GGA-PBE predicts that Li₂AuP (space group P6₃/mmc) has a D(E) averaged from about 0.2 eV below to about 0.2 eV above EF of 0.078 states/eV per atom.